First-principles data

[r2SCAN+U] VMg3O4 (space group Cmmm, No. 65) (remark: without LO-TO splitting): highest phonon wavenumber at q = 0 (without LO–TO splitting) = 601 cm^-1
[r2SCAN+U] BiNi2ScO6 (space group R3), at 300 K: cutoff frequency for 50% of the phonon heat transport = 55 cm^-1, cutoff frequency for 90% of the phonon heat transport = 106 cm^-1
[DFT-r2SCAN] PdGeF6 (space group P-31c, No. 163), at T = 600 K: phonon thermal conductivity in the a direction inside one 100 nm grain = 2.2 W/m·K, κ_L along b in a single 100 nm grain = 2.2 W/m·K, c-axis κ_ph within one 100 nm crystallite = 2.8 W/m·K
[r2SCAN+rVV10] NH4F·NH3 (space group Pca21, No. 29) (remark: without LO-TO splitting): highest phonon wavenumber at q = 0 (without LO–TO splitting) = 3508 cm^-1
[r2SCAN+rVV10] AgCuZnSiTe4 (space group I-4): lattice vibrational free energy at 50 K = 25 meV/atom, lattice vibrational free energy at 100 K = 18 meV/atom, lattice vibrational free energy at 200 K = -8 meV/atom, lattice vibrational free energy at 298 K = -45 meV/atom, lattice vibrational free energy at 600 K = -202 meV/atom, lattice vibrational free energy at 1000 K = -470 meV/atom
[DFT-HSE06] Sc2Ba3F12 (space group P4/mbm, No. 127): ε_inf = 2.37, refractive index n = 1.54, double refraction = 0.002, below-bandgap Fresnel reflectance = 0.045, high-frequency polarizability α_∞ = 18.8 Å³ per formula unit
[DFT-r2SCAN] SnPdS (space group Pca21, No. 29) (remark: without LO-TO splitting): highest phonon wavenumber at q = 0 (without LO–TO splitting) = 318 cm^-1
[r2SCAN + spin-orbit coupling] ScCuCaSe3 (space group P21/m, No. 11), conduction electrons (remark: The undoped crystal's own electrons and holes change the coefficient by 10 μV/K or more up to 10¹⁸ per cm³ at 600 K and up to 10¹⁹ at 900 K, and the second set's often at heavier doping and lower temperature too. Those values hang on the gap, and on giving electrons and holes the same relaxation time. r2SCAN usually makes a gap too narrow. HSE06 gives these bands a gap of 1.21 eV): Seebeck coefficient at 600 K and a carrier concentration of 1e+18 cm⁻³ = -434 uV/K, Seebeck coefficient at 600 K and a carrier concentration of 1e+19 cm⁻³ = -362 uV/K, Seebeck coefficient at 600 K and a carrier concentration of 1e+20 cm⁻³ = -170 uV/K, Seebeck coefficient at 600 K and a carrier concentration of 1e+21 cm⁻³ = -41 uV/K
[r2SCAN+U] orthorhombic lanthanum orthoferrite (space group Pnma, No. 62): La root mean square displacement (1D RMSD) at 0 K = 0.034 Å, Fe root mean square displacement (1D RMSD) at 0 K = 0.037 Å, O root mean square displacement (1D RMSD) at 0 K = 0.058 Å
[r2SCAN+rVV10] ordered BaTe0.75Se0.25 (space group Cmmm, No. 65), at T = 300 K: κ_L = 4.8 W/m·K, κ_lat without phonon-isotope scattering = 4.9 W/m·K, κ_L at 100 nm grain size = 3.3 W/m·K, lattice thermal diffusivity α_L = 4.8 mm²/s, volumetric heat capacity at constant volume = 0.99 MJ/(m³ K), anharmonic phonon linewidth as a percentage of phonon frequency (weighted by heat capacity) = 1.1
[DFT-r2SCAN] AlTa3P6O24 (space group R3, No. 146): position of the strongest infrared absorption band = 938 cm^-1, infrared intensity I_IR of the strongest IR-active phonon = 14095 km/mol, total intensity of the IR-active modes = 45733 km/mol, largest ω_LO among the polar modes = 1335 cm^-1
[DFT-r2SCAN] HfRhBi (space group F-43m): average ħω_LO = 26 meV